First-principles data

GeSi₅ (0001) surface in R32, H-capped slab of thickness 12.7 Å; hybrid DFT (HSE06); ionization potential (IP): 4.82 eV
SeSnTe (110) surface in C2/m, 3.8 Å thick film; hybrid DFT (HSE06) (remark: doubtful: this k-mesh is coarse for a metal); ionization potential (IP): 6.29 eV
In₅P₄Sb, slab model of the (010) surface, ~11 Å thick ({110} of the parent cubic lattice); DFT (LDA); ionization potential (IP): 4.83 eV
Pb₃SSe₂ (010) surface in P2₁/m, 8.5 Å thick film; vdW-DF-C09; ionization potential (IP): 4.63 eV
HgMgS₄Zn₂ (112̄0) surface in R3m, 9.8 Å thick film; DFT (PBEsol); ionization potential (IP): 5.74 eV
O₃Sr (100) surface in Aea2, 14.7 Å thick film; hybrid DFT (HSE06); ionization potential (IP): 5.15 eV
artroeite (AlF₃H₂O₂Pb), (010) slab, 11.6 Å thick film; DFT (r2SCAN); ionization potential (IP): 7.09 eV
Sc2CF2 in R-3m, sheet, 1 layer; vdW-DF3-opt1; ionization potential (IP): 5.26 eV
GeSb2Te4 in R3m, sheet, 1 layer; rev-vdW-DF2 (remark: doubtful); ionization potential (IP): 5.30 eV
zinc(II) oxide (ZnO) in R3m, (112̄0) slab, 9.7 Å thick film; DFT (LDA); ionization potential (IP): 5.94 eV [experiment: ZnO (P63mc): ionisation energy = 8 eV (approximate)]
AlLuMgO₄ (112̄0) surface in R3m, 6.7 Å thick film; BEEF-vdW; ionization potential (IP): 5.85 eV
La₂SbTe₃ (100) surface in P4/nmm, 8.8 Å thick film; sX-LDA; ionization potential (IP): 4.98 eV
Pb₃Se₂Sn₂Te₃ (100) surface in C2/m, 19.1 Å thick film; hybrid DFT (HSE06); ionization potential (IP): 4.45 eV
Br₆NaTa in C2/m, 2D sheet, 1L nanosheet; SG4; ionization potential (IP): 6.77 eV
Cl₇Nb₃Te, neutral vacant Cl site (site 2 of 3) in a sheet, 33-atom supercell; HSE12 (remark: doubtful: differences from other cells or methods may come from unequal k-meshes, smearings or other settings); ionization potential (IP): 5.13 eV
BiIO₂Ra (100) surface in Cmcm, 6.2 Å thick film; hybrid DFT (HSE06); ionization potential (IP): 6.98 eV
Ba₂F₆Mg, slab model of the (100) surface, about 8 Å thick, orientation given in the ordered crystal's axes, with chlorine in place of the outermost fluorine; DFT (PBEsol); ionization potential (IP): 7.14 eV
wurtzite magnesium sulphide (112̄0) surface, 6.0 Å thick film; DFT (LDA); ionization potential (IP): 6.40 eV
Pb₃SSeTe (100) surface in C2/m, 13.0 Å thick film; r2SCAN+rVV10; ionization potential (IP): 4.58 eV
Cl₂FrI (101̄0) surface in R3̄m, 10.9 Å thick film; SG4; ionization potential (IP): 5.67 eV
Cs₄O₄Rh (100) surface in I4/m, 17.2 Å thick film; sX-LDA (remark: not the ground state); ionization potential (IP): 2.42 eV
CsF₃Na₂ (010) surface in Immm, 4.6 Å thick film; HSE12s; ionization potential (IP): 8.20 eV
Ba2CdB2O6 in C2/m, (100) surface, 8.5 Å film; r2SCAN+D3(BJ)+SOC; ionization potential (IP): 4.29 eV
alpha-PbO2-type SnO2 in Pbcn, (110) surface, 3.7 Å film; DFT (PBEsol); ionization potential (IP): 7.71 eV [experiment: SnO2 (P42/mnm): ionisation energy = 7.9 eV (valence band maximum relative to vacuum)]
CuBiSF2 in Cmcm, (110) surface, 3.7 Å film; hybrid DFT (HSE06); ionization potential (IP): 6.50 eV
F₆Fr₂LuRb (110) surface in Fm3̄m, 6.8 Å thick film; DFT (r2SCAN); ionization potential (IP): 6.33 eV
cubic dizirconium carbide (001) surface in Fd3̄m, 4.7 Å thick film; vdW-DF3-opt1; ionization potential (IP): 3.75 eV
BrHOSr (010) surface in C2/m, 4.2 Å thick film; HISS; ionization potential (IP): 7.61 eV
In₃N₅Sc₂ (112̄0) surface in R3m, 7.0 Å thick film; hybrid DFT (HSE06); ionization potential (IP): 5.04 eV
silver ferrite (AgFeO₂) in C2/c, (001) slab, 9.9 Å thick film; hybrid DFT (HSE06); ionization potential (IP): 5.64 eV
Cs2K2OsO4 in C2/m, (010) surface, 9.6 Å film; AM05; ionization potential (IP): 1.72 eV
Al₂Ga₃P₄Sb (010) surface in Cm, 3.9 Å thick film; DFT (PBEsol); ionization potential (IP): 5.52 eV